Task: estimate the hybrid DFT (HSE06) result for an interstitial Au atom in 4H-SiC (4H polytype, charge 0, spin 1/2, about C1 symmetry, nucleus: C with 4 Si at 1.88 to 1.91 Å, 2.78 Å from the atom with the most spin) (remark: this charge is never the stable one).
Answer: A_iso(¹³C) 18.4 MHz, axial component b of the carbon-13 hyperfine tensor (A∥ = a + 2b) 2.96 MHz, net spin within the atom's Voronoi cell 0.036 electrons, l = 0 projected spin population in the atom's PAW sphere 0.003 electrons and atomic p spin population ρp (PAW sphere) 0.012 electrons